First-principles data

- La2AlRuO6 (#123): PET-OMat-S (machine-learned potential) elastic constant C44 30.35 GPa, Poisson's ratio from the Hill-averaged bulk and shear moduli 0.355, longitudinal acoustic velocity (polycrystalline average) 6.133 km/s, transverse sound velocity vt of the polycrystalline aggregate 2.907 km/s, ΘD (elastic) 427.3 K
- Cd2SeTe (#160): DFT (LDA) elastic constant C44 13.28 GPa, Poisson's ratio from the Hill-averaged bulk and shear moduli 0.360, longitudinal acoustic velocity (polycrystalline average) 3.454 km/s, transverse sound velocity vt of the polycrystalline aggregate 1.617 km/s, ΘD (elastic) 173.4 K
- Y6PbSn (P4/mmm): SevenNet-l3i5 (machine-learned potential) elastic constant C44 25.46 GPa
- In3P2As (I-4m2): DFT (PBE) elastic constant C44 37.52 GPa, Poisson's ratio from the Hill-averaged bulk and shear moduli 0.277, Vickers hardness HV from an empirical formula 4.318 GPa, longitudinal acoustic velocity (polycrystalline average) 4.373 km/s, transverse sound velocity vt of the polycrystalline aggregate 2.428 km/s, ΘD (elastic) 266.9 K